DFT results

| compound | space group | theory | ε∞ (IPA) | Abbe number | variation of the optical absorption onset with polarisation [eV] | photovoltaic efficiency limit for an absorber thickness of 500 nm [%] | abs. coeff. (589 nm) [per μm] |
|---|---|---|---|---|---|---|---|
| Cs2O2 | Immm, no. 71 | r2SCAN with independent particles and HSE06's gap | 2.98 | 24.9 | 0.62 | 1.5 | 0.00 |